According to r²SCAN, a (100)-oriented film of TaWMo (approximately 8 Å thick, indexed in the ordered unit cell, with Re on the outermost Mo sites) has a work function Φ of 4.1 eV.